DFT results

AlFeRu2 [Fm-3m, No. 225], parallel (FM) spin order / LDA / volume: 12.5 Å3/atom
Pb4CdTe5 [I4/mmm], +1% biaxial strain in the (001) plane / HSE06 / volume: 33.9 Å3/atom
Mn6NO [R-3, No. 148] / r²SCAN+rVV10 (remark: not the ground state; doubtful: it includes the strain energy of another functional's geometry) / formation energy: 0.05 eV/atom
C6H4Br2O2S [Pc, No. 7] / r²SCAN+D3(BJ) (remark: doubtful) / hole effective mass m_h* harmonically averaged over directions: 4.406 m_0
Li2Au2La [I4/mmm, No. 139] / r²SCAN / D(E) averaged from about 0.2 eV below to about 0.2 eV above E_F: 0.454 states/eV per atom
Ni2CoFe [I4/mmm, No. 139], +2.4% biaxial strain parallel to (001), zero out-of-plane strain / PET-OMat-S (machine-learned potential) / strain energy per atom: 15.74 meV/atom / average in-plane stress (tensile positive): 9.135 GPa
InAl2Ru5 [Cmmm, No. 65], using the Ni5Al2In cell parameters / r²SCAN / D(E) averaged from about 0.2 eV below to about 0.2 eV above E_F: 0.975 states/eV per atom
Sc4Cu2AsPSe4 [C222, No. 21] / r²SCAN / computed band gap: 0.71 eV
Al4Pd5Y [P4/mmm, No. 123], uniaxial strain ∥ [100]: -0.75% / r²SCAN (remark: doubtful: the k-mesh, or the interpolation on it, may be too coarse) / strain energy per atom: 0.334 meV/atom / uniaxial tensile stress (negative in compression): -0.970 GPa
BiHgBaCs [F-43m, No. 216] / GGA-PBEsol (remark: doubtful) / orientationally averaged electronic relative permittivity ε_r,∞: 19.84 / zero-frequency electronic refractive index (directional average): 4.454
Mg3CdS3Se [Amm2, No. 38] / LAK / hole effective mass m_h* harmonically averaged over directions: 0.602 m_0
TaV4C5 [I4/m, No. 87] / HSE06 / D(E) averaged from about 0.2 eV below to about 0.2 eV above E_F: 0.415 states/eV per atom
brookite TiO2 [Pbca], +1.5% uniaxial strain along [100] / GGA-PBEsol / electron band mass: 1.34 m_0 [experimental value: unstrained TiO2 (anatase, I41/amd): electron mass 1 m_e (smallest effective mass, slightly oxygen-deficient)]
Cu2GdO4 [I41/a, No. 88] / HSE06 / D(E) averaged from about 0.4 eV below to about 0.4 eV above E_F: 0.126 states/eV per atom / degree of spin polarisation around E_F: 100 % / max. atomic spin moment m_s: 6.971 μ_B
RuV [Imma, No. 74] / MS2 / D(E) averaged from about 0.2 eV below to about 0.2 eV above E_F: 0.870 states/eV per atom / Fermi-surface average of v_F: 3.788 10⁵ m/s
He (helium) [Im-3m, No. 229] / LDA / electron band mass: 1.04 m_0
VLi3SSe3 [R3m, No. 160] / r²SCAN / volume: 28.7 Å3/atom
ZrCe2O6 [P-3m1, No. 164] / r²SCAN+rVV10 (remark: doubtful) / electron band mass: 4.34 m_0
BiNaKRb [P63mc, No. 186] / LDA / computed band gap: 0.00 eV
Sn2Ru [P4/mmm, No. 123] / HSE06 / computed band gap: 0.00 eV
CH6BF4N3 [R3m, No. 160], at a pressure of 3 GPa / rVV10 / hole effective mass m_h* harmonically averaged over directions: 2.854 m_0
LiICl2 [P63/mmc, No. 194], at a pressure of 0.5 GPa / GGA-PBEsol / hole effective mass m_h* harmonically averaged over directions: 0.828 m_0 / median optical transition energy: 5.663 eV
Sc6SnTe10 [R-3m, No. 166] / M08-HX / computed direct band gap: 3.553 eV
AgTe2O5 [C2/c, No. 15] / rev-vdW-DF2 / volume: 15.1 Å3/atom